Computed values

amorphous InGaZnO4, O atom (bonded to 2 In and 2 Zn; 3.18 Å from the defect) at an O vacancy (charge 0; the missing O was bonded to 1 In, 1 Ga and 2 Zn; nearest metals Ga at 1.5 Å, Zn at 1.7 Å, In at 2.3 Å, Zn at 2.6 Å and Zn at 3.3 Å)
functional: r²SCAN
remark: such values missed their lab check; a learned potential made the glass; the sign means little, as η is near 1
¹⁷O quadrupolar coupling constant C_Q: -2.03 MHz
EFG asymmetry parameter η: 0.96